Calculated properties

Q: What does RPBE on rescaled rev-vdW-DF2 geometries give for N absorbed interstitially just under the (110) surface of W (N adlayer at 5.3 at./nm² (3 at./cell), most weakly held atom buried at its energetically preferred site no more than 2.15 Å down, rest of the layer still on the surface) (remark: the same calculation in rev-vdW-DF2 missed its lab check on pure metals)?
A: The E − E(N on surface) is 2.02 eV.

Q: What does BEEF-vdW on rescaled rev-vdW-DF2 geometries give for N absorbed interstitially just under the (110) surface of Mo (5.3 N/nm² adlayer (3 per cell), weakest-bound atom placed in its most stable position 2.15 to 4.3 Å beneath the surface, all others adsorbed) (remark: the same calculation in rev-vdW-DF2 missed its lab check on pure metals)?
A: The E − E(N on surface) is 1.74 eV.

Task: estimate the BEEF-vdW on rescaled rev-vdW-DF2 geometries result for subsurface interstitial N under the Ir(111) surface (the most weakly bound atom of an adsorbed layer of 5.2 N atoms/nm² (3 per cell), with the others left on the surface, most stable site up to 2.15 Å deep) (remark: the same calculation in rev-vdW-DF2 missed its lab check on pure metals; reference state: metastable, as a structure with two adatoms bonded lies lower).
Answer: E − E(N on surface) 1.78 eV

Task: estimate the rev-vdW-DF2 result for atomic nitrogen incorporated interstitially just below the Al-terminated (001) facet of θ-CuAl₂ (N adlayer at 9.6 at./nm² (7 at./cell), most weakly held atom buried at its energetically preferred site no more than 2.15 Å down, rest of the layer still on the surface) (remark: this method missed its lab check on pure metals; the layer reconstructs the surface, and other reconstructions may be lower; a whole plane shifted sideways, so it may depend on the slab's size; metastable, as a structure with another adatom moved lies lower; reference state: metastable, as a structure with another adatom moved lies lower).
Answer: E − E(N on surface) -0.55 eV

Q: What does RPBE on rescaled rev-vdW-DF2 geometries give for N absorbed interstitially just under the (111) surface of Rh (N adlayer at 10.6 at./nm² (6 at./cell), most weakly held atom buried at its energetically preferred site no more than 2.15 Å down, rest of the layer still on the surface) (remark: the same calculation in rev-vdW-DF2 missed its lab check on pure metals; reference state: metastable, as a structure with two adatoms bonded lies lower)?
A: The E − E(N on surface) is -0.04 eV.

Task: estimate the r²SCAN+rVV10 on rescaled rev-vdW-DF2 geometries result for subsurface interstitial N under the Al-terminated RuAl(100) surface (the most weakly bound atom of an adsorbed layer of 5.6 N atoms/nm² (4 per cell), with the others left on the surface, most stable site 2.15 to 4.3 Å deep) (remark: the same calculation in rev-vdW-DF2 missed its lab check on pure metals).
Answer: E − E(N on surface) 1.12 eV

Q: What does BEEF-vdW on rescaled rev-vdW-DF2 geometries give for N absorbed interstitially just under the (0001) surface of Ru (N adlayer at 5.2 at./nm² (3 at./cell), most weakly held atom buried at its energetically preferred site no more than 2.15 Å down, rest of the layer still on the surface) (remark: the same calculation in rev-vdW-DF2 missed its lab check on pure metals)?
A: The E − E(N on surface) is 1.82 eV.

Q: What does RPBE on rescaled rev-vdW-DF2 geometries give for subsurface interstitial N under the Al/Sc-terminated Al3Sc(111) surface (the most weakly bound atom of an adsorbed layer of 4.6 N atoms/nm² (4 per cell), with the others left on the surface, most stable site up to 2.15 Å deep) (remark: the same calculation in rev-vdW-DF2 missed its lab check on pure metals)?
A: The E − E(N on surface) is 0.16 eV.